Within DD-RSH-CAM, the point defect Ni_Ti in tetragonal lead(II) titanate (P4mm) (remark: less sure for a partly filled d or f shell; this method missed its lab check) is found to have a (-2/-1) charge transition level above the VBM of 0.73 eV and a (-2/-1) charge transition level below the CBM of 3.13 eV.
Within HISS, the point defect C_O in hafnium(IV) oxide (Pca21) (O sublattice position coordinated by 4 Hf atoms, mean separation 2.18 Å, total spin magnetization 1 μB (charge state -1), 0 μB (charge state -2)) (remark: this method missed its lab check) is found to have a (-2/-1) charge transition level above the VBM of 3.81 eV and a (-2/-1) charge transition level below the CBM of 3.16 eV.
The point defect Na_Al in wurtzite aluminium nitride was studied in DD-RSH-CAM, where its (0/+1) charge transition level above the VBM equals 1.58 eV, its (0/+1) charge transition level below the CBM equals 4.82 eV, its (-1/0) charge transition level above the VBM equals 2.05 eV and its (-1/0) charge transition level below the CBM equals 4.35 eV.
The point defect Ag_Ti in antiferrodistortive strontium titanium trioxide (total magnetic moment 1 μB for q = -2 and 0 μB for q = -3) was studied in HSE06 hybrid DFT (remark: depends on the cell's size; may include a distortion of the host itself), where its (-3/-2) charge transition level above the VBM equals 2.16 eV and its (-3/-2) charge transition level below the CBM equals 1.20 eV.
The S_C-S_C complex in cubic diamond (carbon) (most stable configuration of each charge state) was studied in HSE06 hybrid DFT, where its (0/+1) charge transition level above the VBM equals 3.22 eV, its dε(+1/0)/dP, referenced to the VBM equals 1 meV/GPa and its rate of change with pressure of E_C − E_T for the (+1/0) level equals 4 meV/GPa.
The P_Ge-V_Si complex in zinc-blende Si0.5Ge0.5 (ordered alloy, total magnetic moment 0 μB for q = +1 and 1 μB for q = 0) was studied in HSE06 hybrid DFT, where its (0/+1) charge transition level above the VBM equals 0.11 eV and its (0/+1) charge transition level below the CBM equals 0.98 eV.
The point defect Co_Ti in anatase titanium(IV) oxide (M_tot = 3 μ_B at q = +2, M_tot = 2 μ_B at q = +1, metastable state at q = +2) was studied in HISS (remark: the same atoms are lower as another defect; the host itself traps this carrier about as well; this method missed its lab check), where its (+1/+2) charge transition level above the VBM equals 1.09 eV and its (+1/+2) charge transition level below the CBM equals 3.38 eV.
Within DD-r2SCAN, Hf on Al's site next to interstitial H in alpha-Al2O3 (R-3c) (in its lowest form at each charge) (remark: not checked against measurements) is found to have a (-1/0) charge transition level above the VBM of 8.71 eV, a dε(0/-1)/dP, referenced to the VBM of 15 meV/GPa and a rate of change with pressure of E_C − E_T for the (0/-1) level of 35 meV/GPa.
Zn on Si's site next to interstitial Co in diamond cubic Si (Fd-3m) (net spin 0 μB at charge +1 and 1 μB at charge 0) was studied in r2SCAN meta-GGA (remark: the spin is unsure; may be a broken-symmetry spin state; one charge would lose its carrier to a band; this method missed its lab check), where its (0/+1) charge transition level above the VBM equals -0.04 eV and its (0/+1) charge transition level below the CBM equals 0.81 eV.
Within r2SCAN with HSE06 band edges, the point defect B_O in dysprosium sesquioxide (Ia-3) (remark: an unsure finite-size correction; a charge may not be stable; the host's gap may be too narrow; 4f levels left out) is found to have a (+3/+4) charge transition level above the VBM of 2.61 eV and a (+3/+4) charge transition level below the CBM of 2.84 eV.
The Ag_Zn-V_Zn complex in wurtzite zinc monoxide (total magnetic moment 2 μB for q = +1 and 1 μB for q = 0) was studied in HSE06 hybrid DFT (remark: the spin is unsure), where its (0/+1) charge transition level above the VBM equals 0.21 eV and its (0/+1) charge transition level below the CBM equals 2.33 eV.
Within HSE06 hybrid DFT, substrate-free 1L 2H-MoS2 with one Ga adatom (remark: depends on the cell's size; such values missed their lab check) is found to have a (0/+1) charge transition level above the VBM of 1.71 eV, a (0/+1) charge transition level below the CBM of 0.51 eV and a (+1/0) transition level referenced to vacuum of -4.67 eV.
Within HSE06 hybrid DFT, the point defect Pt_Ge in cristobalite-like germanium(IV) selenide (I-42d) (remark: spin-orbit coupling matters here, and is left out; less sure for a partly filled d or f shell; a lower state may be missing; the host's gap may be too narrow) is found to have a (0/+1) charge transition level above the VBM of 0.17 eV, a (0/+1) charge transition level below the CBM of 2.27 eV, a (-1/0) charge transition level above the VBM of 0.99 eV and a (-1/0) charge transition level below the CBM of 1.45 eV.
Within HSE06 hybrid DFT, the point defect Ag_Hf in 1T-hafnium(IV) sulfide (remark: less sure for a partly filled d or f shell; a lower state may be missing) is found to have a (-2/-1) charge transition level above the VBM of 0.91 eV, a (-2/-1) charge transition level below the CBM of 0.96 eV, a (-3/-2) charge transition level above the VBM of 1.53 eV and a (-3/-2) charge transition level below the CBM of 0.33 eV.
Within DD-RSH-CAM, the point defect Re_Cd in cubic cadmium(II) telluride (remark: spin-orbit coupling matters here, and is left out; less sure for a partly filled d or f shell) is found to have a (0/+1) charge transition level above the VBM of 0.74 eV and a (0/+1) charge transition level below the CBM of 1.22 eV.
The N_P-V_P complex in zinc-blende indium monophosphide (most stable configuration of each charge state) was studied in r2SCAN meta-GGA (remark: one charge would lose its carrier to a band), where its (+1/+3) charge transition level above the VBM equals -0.04 eV, its dε(+3/+1)/dP, referenced to the VBM equals -112 meV/GPa and its rate of change with pressure of E_C − E_T for the (+3/+1) level equals 197 meV/GPa.
Within HSE06 hybrid DFT, Re on Hf's site in HfZrO4 (P21) (an ordered alloy) (remark: spin-orbit coupling matters here, and is left out; less sure for a partly filled d or f shell; the host's gap may be too narrow) is found to have a (+2/+3) charge transition level above the VBM of 1.61 eV, a (+2/+3) charge transition level below the CBM of 4.13 eV, a (+1/+2) charge transition level above the VBM of 1.92 eV, a (+1/+2) charge transition level below the CBM of 3.82 eV, a (0/+1) charge transition level above the VBM of 3.00 eV and a (0/+1) charge transition level below the CBM of 2.74 eV.
Within DD-RSH-CAM, the point defect Pd_i in α-gallium sesquioxide (remark: a lower state may be missing; less sure for a partly filled d or f shell; the host's gap may be too wide; the guest may have taken a host atom's site; this method missed its lab check) is found to have a (+3/+4) charge transition level above the VBM of 2.26 eV and a (+3/+4) charge transition level below the CBM of 3.64 eV.
Ir on Ba's site in rhombohedral BaTiO3 (R3m) was studied in HSE06 hybrid DFT (remark: spin-orbit coupling matters here, and is left out; less sure for a partly filled d or f shell; the host's gap is unsure), where its (+4/+5) charge transition level above the VBM equals 0.61 eV and its (+4/+5) charge transition level below the CBM equals 3.55 eV.
Within DD-RSH-CAM, the point defect Bi_Se in orthorhombic diantimony triselenide (Pnma) (4c site, 3-fold coordinated by antimony, average site–Sb distance 2.87 Å) (remark: spin-orbit coupling matters here, and is left out; a lower state may be missing; this method missed its lab check) is found to have a (-1/+1) charge transition level above the VBM of 0.82 eV and a (-1/+1) charge transition level below the CBM of 0.55 eV.
W on Se's site in free-standing monolayer 2H-MoSe2 was studied in r2SCAN+rVV10 + SOC (remark: such values missed their lab check), where its (+1/+2) charge transition level above the VBM equals -0.52 eV, its (+1/+2) charge transition level below the CBM equals 1.99 eV, its (+2/+1) transition level referenced to vacuum equals -6.00 eV, its (0/+1) charge transition level above the VBM equals 0.39 eV, its (0/+1) charge transition level below the CBM equals 1.07 eV and its (+1/0) transition level referenced to vacuum equals -5.09 eV.
Within HSE06 hybrid DFT, the B_Si-La_Hf complex in hafnon (hafnium(IV) silicate) (most stable configuration of each charge state) (remark: not checked against measurements) is found to have a (-1/0) charge transition level above the VBM of 1.62 eV, a dε(0/-1)/dP, referenced to the VBM of -9 meV/GPa and a rate of change with pressure of E_C − E_T for the (0/-1) level of 34 meV/GPa.
Within G₀W₀@r2SCAN + r2SCAN+rVV10 relaxation energies, the point defect C_Cd in ordered Mg0.75Cd0.25Te (P-43m) (alloy with ordered site occupancies) (remark: spin-orbit coupling matters here, and is left out; a charge may not be stable; the host's gap may be too narrow; not converged with the cell's size; not checked against measurements) is found to have a (-1/0) charge transition level above the VBM of 2.71 eV and a (-2/-1) charge transition level above the VBM of 2.73 eV.
Within rev-vdW-DF2, OH on S's site in free-standing monolayer WSSe (Janus 2H) (remark: a carrier spreads over the cell; such values missed their lab check) is found to have a (0/+1) charge transition level above the VBM of 1.26 eV, a (0/+1) charge transition level below the CBM of 0.48 eV, a (+1/0) transition level referenced to vacuum of -4.38 eV, a (-1/0) charge transition level above the VBM of 1.80 eV, a (-1/0) charge transition level below the CBM of -0.06 eV and a (0/-1) transition level referenced to vacuum of -3.84 eV.
Within DD-RSH-CAM, the point defect Ar_i in ordered In0.5Al0.5P (P-4m2) (remark: the carriers may be the host's own; a lower state may be missing; this method missed its lab check) is found to have a (0/+2) charge transition level above the VBM of 0.62 eV and a (0/+2) charge transition level below the CBM of 1.76 eV.
The point defect Cd_Ce in fluorite ceric oxide was studied in HSE06 hybrid DFT (remark: r2SCAN misplaces the host's 4f levels; the host's gap may be too narrow), where its (0/+1) charge transition level above the VBM equals 1.20 eV, its (0/+1) charge transition level below the CBM equals 2.42 eV, its (-2/0) charge transition level above the VBM equals 1.45 eV and its (-2/0) charge transition level below the CBM equals 2.18 eV.
W on B's site in Al7BN8 (Cm) (an ordered alloy) was studied in DD-RSH-CAM (remark: spin-orbit coupling matters here, and is left out; not converged with the cell's size; less sure for a partly filled d or f shell; the carriers may be the host's own; a charge may not be stable), where its (-3/-1) charge transition level above the VBM equals 5.58 eV and its (-3/-1) charge transition level below the CBM equals 0.32 eV.
Within r2SCAN+rVV10 on r2SCAN geometries, interstitial Ni in amorphous La2O3 (average of the lowest-energy sites of the cells) (remark: not checked against measurements; a learned potential made the glass; charge or spin leaves the guest in some cells) is found to have a (0/+1) charge transition level above the VBM of 2.46 eV.
Within DD-RSH-CAM + a hydrogenic model with r2SCAN's band mass, the point defect Y_Pb in galena (lead monosulfide) (Fm-3m) (remark: spin-orbit coupling matters here, and is left out; this method missed its lab check) is found to have a (0/+1) charge transition level above the VBM of 0.59 eV and a (0/+1) charge transition level below the CBM of 0.00 eV.
Within r2SCAN meta-GGA, Sb on Zr's site in monoclinic ZrO2 (P21/c) (net spin 0 μB at charge +1 and 1 μB at charge 0) (remark: one charge is never the lowest (negative U); this method missed its lab check) is found to have a (0/+1) charge transition level above the VBM of 2.77 eV and a (0/+1) charge transition level below the CBM of 1.38 eV.
an extra Zn atom in amorphous ZrSiO4 (mean over cells' lowest sites) was studied in HSE06 on r2SCAN geometries (remark: not checked against measurements; a learned potential made the glass), where its (0/+2) charge transition level above the VBM equals 4.13 eV.
The point defect Cu_Ga in cubic gallium monophosphide (total magnetic moment 1 μB for q = -1 and 0 μB for q = -2) was studied in HISS (remark: this method missed its lab check), where its (-2/-1) charge transition level above the VBM equals 0.94 eV and its (-2/-1) charge transition level below the CBM equals 1.61 eV.